- Co2P2SeS (P21): r²SCAN+rVV10 ΔHf -0.6 eV atom⁻¹
- cubic LaPd4Zn (F-43m): HSE06 (remark: doubtful: it includes the strain energy of another functional's geometry) ΔHf -0.8 eV atom⁻¹
- Hf3NbCN3 (I4mm): PET-OMat-S (machine-learned potential) average volume per atom 12 Å^3/atom
- Rb5KSOTe (P4mm): r²SCAN lowest ω_opt(Γ) (< 0 if imaginary) 27.89 cm^-1